| Compound | System | Theory | Remark | Generalized stacking fault energy [mJ/m²] |
|---|---|---|---|---|
| the midpoint of the slip by 1/2[1-11] on (110) in a random bcc W0.917Si0.083 alloy | without segregation | RPBE on r2SCAN geometries | not checked against measurements | 1402 |